crystal, space group, case, method, calculated band gap [eV]
tetragonal potassium antimony hexafluoride, P4₂/mcm, -, HSE06@PBE, 7.51
BaSn2PAs, P4mm, on the lattice of BaZn2PAs, HSE06 hybrid DFT, 0.00
SnSiS4, C2, -, r2SCAN meta-GGA, 2.05
carbon dioxide, Ima2, -, HSE06@PBE, 9.44